According to HSE06 on r2SCAN geometries, an In atom (with a share of the trapped electrons; neighbours O at 2.09, 2.13, 2.22 and 2.23 Å; nearest metal In at 2.72 Å; 3.64 Å from the defect) at interstitial H (charge -1; as a hydroxyl; nearest metals Ga at 2.4 Å, Zn at 2.6 Å, In at 2.8 Å, Zn at 3.3 Å and Zn at 3.4 Å) in low-density a-InGaZnO4 model with ρ = 4.75 g·cm⁻³ (remark: such values missed their lab check, which had only other elements; a learned potential made the glass; metals trap two of the electrons, and in HSE06 such forms are almost never as stable as charge +1; includes a lasting rearrangement of the glass; the sign means little, as η is near 1) has a ¹¹⁵In nuclear quadrupole coupling constant (C_Q) of -278 MHz and an electric field gradient asymmetry parameter of 0.98.